DFT results

Calculations on a vacant Al site near the interface of SiO₂ on both polar faces of Al₀.₂₅Ga₀.₇₅N (1.4 Å into the Al₀.₂₅Ga₀.₇₅N from interface 2 (N-face (0001̄) Al₀.₂₅Ga₀.₇₅N against SiO₂), site bonded to 4 N) with DFT-HSE06 (remark: one site in one model; one charge is only metastable; the defect moves or rebonds away from this site; includes a wider rearrangement of the stack; this method missed its lab check) yield a vertical charge transition level above the Al₀.₂₅Ga₀.₇₅N VBM (charge +4 → +3) of 0.55 eV, a reorganisation energy released in charge state +3 after vertical charge transition from +4 of 0.84 eV and an offset ΔQ of the potential energy minima in the configuration coordinate diagram, +4/+3 of 1.9 amu^½ Å.

With DFT-HSE06, we obtain for N-vacancy defect near the interface between Al₂O₃ and Al₀.₂₅Ga₀.₇₅N(0001) (6.1 Å inside Al₀.₂₅Ga₀.₇₅N from its N-polar (0001̄) interface with Al₂O₃ (interface 2), bonded to 4 Ga) (remark: one site in one model; a metastable level; this method missed its lab check) a vertical charge transition level above the Al₀.₂₅Ga₀.₇₅N VBM (charge 0 → -1) of 4.14 eV, a reorganisation energy released in charge state -1 after vertical charge transition from 0 of 0.79 eV, a vertical charge transition level above the Al₀.₂₅Ga₀.₇₅N VBM (charge -1 → 0) of 2.53 eV, a reorganisation energy released in charge state 0 after vertical charge transition from -1 of 0.82 eV and an offset ΔQ of the potential energy minima in the configuration coordinate diagram, 0/-1 of 2.9 amu^½ Å.